{"formula": "Ba3Sc4O9", "sg": "#166", "case": "interstitial Ag atom", "xc": "r2SCAN, against HSE06's band edges", "donor ionization energy ΔE_D from the conduction band edge [eV]": 1.21, "deepest defect transition level, from the nearer of the VBM and CBM [eV]": 1.21, "acceptor ionization energy ΔE_A from the valence band edge [eV]": 3.74}
{"formula": "Sc4Sb3Te(010) slab", "sg": "#65", "xc": "DFT-r2SCAN", "surface energy per unit area [J m⁻²]": 0.54}
{"formula": "HfPd4Au4", "sg": "I4/mmm", "xc": "RPBE", "remark": "on (110)", "electrochemical double layer capacitance per unit area at the RPBE level [μF/cm²]": 14.4, "PZC (RPBE) [V]": 0.00}
{"formula": "BaAu2Sb2", "sg": "P21/m", "case": "(11-2) surface", "xc": "r2SCAN+rVV10", "workfunction [eV]": 4.00}
{"formula": "TaXe15N16H16O48F32", "sg": "Cm", "xc": "r2SCAN+D4", "remark": "the magnetic order is undecided", "maximum atomic magnetic moment μ_max [Bohr magnetons]": 0.37, "spontaneous magnetization [T]": 0.01, "energetic preference for ferromagnetism over the lowest-lying alternative ordering [meV per magnetic atom]": 0.0}
{"formula": "rankinite (Ca3Si2O7)", "case": "interstitial Mg atom", "xc": "r2SCAN, against HSE06's band edges", "donor ionization energy ΔE_D from the conduction band edge [eV]": 1.03}
{"formula": "TiZn8Ge3Si4P16", "sg": "#82", "case": "start: r²SCAN", "xc": "GW (G0W0 from r2SCAN)", "calculated band gap E_g [eV]": 1.80}
{"formula": "ordered Hg0.2Cd0.8S", "sg": "#160", "xc": "DFT-HSE06", "calculated direct band gap [eV]": 1.51, "calculated E_gap with SO coupling [eV]": 1.50}
{"formula": "ScHfRh2(110) slab", "sg": "#225", "xc": "DFT-r2SCAN", "surface energy per unit area [J m⁻²]": 1.54}
{"formula": "double perovskite Ba2MgWO6", "sg": "#225", "xc": "DD-RSH-CAM with spin-orbit coupling", "calculated band gap E_g [eV]": 5.51}
{"formula": "V2GeC", "sg": "#194", "xc": "DFT-r2SCAN", "E_f [eV atom⁻¹]": -0.54}
{"formula": "CaMo5O8", "sg": "#14", "xc": "DFT-r2SCAN", "magnetic moment [Bohr magnetons per atom]": 0.00}
{"formula": "MgCu4Sb", "sg": "F-43m", "xc": "DFT-r2SCAN", "atomic volume [Å³/atom]": 14.6}
{"formula": "baddeleyite-type NbON", "sg": "#14", "xc": "DFT-HSE06", "magnetic moment [Bohr magnetons per atom]": 0.00}
{"formula": "Hf2ZrN4", "sg": "#122", "xc": "DFT-HSE06", "calculated direct band gap [eV]": 1.77, "calculated E_gap with SO coupling [eV]": 1.69}
{"formula": "SrAl2Ge2", "sg": "#164", "xc": "DFT-r2SCAN", "minimum anti-site pair energy [eV]": 2.22}